r2SCAN+rVV10 predicts that Na2MoBr6 (R-3) (-4.5% uniaxial strain along [11-20], other dimensions held) has an average nearest-neighbor distance ⟨dNN⟩ of 2.609 Å, a shortest Br nearest-neighbour distance of 2.540 Å and a d_max from Br to its first coordination shell of 2.932 Å. HSE06 predicts that TaWMo2C4 (Pmm2) (remark: doubtful: it includes the strain energy of another functional's geometry) has a ΔEf of -0.21 eV per atom.